Sr3Ta2O7 (I4/mmm) | r2SCAN meta-GGA | DOS within ~0.4 eV of E_F 0.217 states/eV per atom
intermetallic Mg2Pd3Sn (C2/m) | SG4 | DOS within ~0.4 eV of E_F 0.366 states/eV per atom
InB2P2As (P3m1), Ge substituting for As, 1 in 4 | r2SCAN meta-GGA | DOS within ~0.4 eV of E_F 0.089 states/eV per atom
hafnium zirconium niobium nitride (Hf3ZrNb2N6) (P-6m2), neutral Hf vacancy defect (site 2 of 2), supercell of 48 atoms | HSE06 hybrid DFT | DOS within ~0.4 eV of E_F 0.275 states/eV per atom
6R-TaSe2, Pb dopant on a Ta site (site 2 of 2), substituted fraction x = 1/8 | r2SCAN meta-GGA | DOS within ~0.4 eV of E_F 0.472 states/eV per atom
yttrium gallium nitride (Y4GaN3) (P6_3/mmc) | r2SCAN+D3(BJ) | DOS within ~0.4 eV of E_F 0.238 states/eV per atom
platinum nickel germanide (PtNiGe) (P4/nmm), neutral Ni vacancy defect, supercell of 24 atoms | r2SCAN meta-GGA | DOS within ~0.4 eV of E_F 0.216 states/eV per atom
Mo3VSe4Te4 (P1), neutral Te vacancy defect (site 3 of 4), supercell of 24 atoms | rVV10 (remark: doubtful: it relaxed to a cell whose proportions differ from the given one's by over 8%) | DOS within ~0.4 eV of E_F 0.470 states/eV per atom | electron spin polarization in an energy window around E_F -7.15 % | total spin magnetic moment of the cell 1.055 μ_B | max. atomic spin moment m_s 0.495 μ_B
yttrium nickel indium silicide (Y3NiIn3Si2) (P31m), neutral Ni-on-In antisite, supercell of 27 atoms | DFT (PBEsol) | DOS within ~0.4 eV of E_F 0.456 states/eV per atom
cobalt boride (Co2B) (I4/mcm), Hf dopant on a Co site, substituted fraction x = 1/16 | HSE06 hybrid DFT | DOS within ~0.4 eV of E_F 0.212 states/eV per atom | electron spin polarization in an energy window around E_F 22.55 % | total spin magnetic moment of the cell 21 μ_B | max. atomic spin moment m_s 1.857 μ_B
hafnium silicide (Hf2Si) (I4/mcm), Cu dopant on a Hf site, 25% Cu doping | HSE06 hybrid DFT | DOS within ~0.4 eV of E_F 0.554 states/eV per atom
C15 NbCr2, Mg dopant on a Nb site, substituted fraction x = 1/8 | MS1 | DOS within ~0.4 eV of E_F 0.765 states/eV per atom
hafnium zirconium gallium antimonide (Hf2Zr4GaSb2) (Amm2) | rSCAN | DOS within ~0.4 eV of E_F 0.394 states/eV per atom
NbW3S5Te3 (P3m1), As dopant on a S site (site 3 of 5), substituted fraction x = 1/15 | rVV10 (remark: doubtful) | DOS within ~0.4 eV of E_F 0.459 states/eV per atom
intermetallic LaPtPdAl2 (P4/nmm), neutral Pt vacancy defect, supercell of 30 atoms | DFT (PBEsol) | DOS within ~0.4 eV of E_F 0.718 states/eV per atom
calcium palladium silver antimonide (Ca2Pd3AgSb4) (P-4m2), neutral Ca vacancy defect, supercell of 30 atoms | r2SCAN+SOC | DOS within ~0.4 eV of E_F 0.431 states/eV per atom
intermetallic V2NiCu (P4/mmm) | HSE06 hybrid DFT | DOS within ~0.4 eV of E_F 0.662 states/eV per atom
magnesium indium phosphide (MgIn2P2) (P6_3/mmc) | DFT (PBEsol) | DOS within ~0.4 eV of E_F 0.085 states/eV per atom
Ti3IrRhIn3 (P3), Ru substituting for Rh, 1 in 6 | HSE06 hybrid DFT | DOS within ~0.4 eV of E_F 0.296 states/eV per atom
gold indium antimonide (Au4In3Sb3) (P3m1), Cd dopant on an Au site (site 3 of 4), 25% Cd doping | HSE06 hybrid DFT | DOS within ~0.4 eV of E_F 0.366 states/eV per atom
intermetallic Co5Cu (Pmn2_1), Fe dopant on a Co site (next to 10 Co and 2 Cu), 5% Fe doping | r2SCAN meta-GGA | DOS within ~0.4 eV of E_F 0.724 states/eV per atom | electron spin polarization in an energy window around E_F -63.64 % | total spin magnetic moment of the cell 36.23 μ_B | max. atomic spin moment m_s 2.883 μ_B
intermetallic NiCu7Zn4 (P-1), Pt dopant on a Cu site (next to 7 Cu, 2 Ni and 3 Zn), substituted fraction x = 1/14 | DFT (PBEsol) | DOS within ~0.4 eV of E_F 0.366 states/eV per atom
intermetallic PdGaAl (I4mm), Sn dopant on a Ga site, substituted fraction x = 1/9 | HISS | DOS within ~0.4 eV of E_F 0.180 states/eV per atom
Ni3AgAl4 (P4/mmm), neutral Ni vacancy (site 2 of 2), 32-atom cell | r2SCAN+rVV10 | DOS within ~0.4 eV of E_F 0.331 states/eV per atom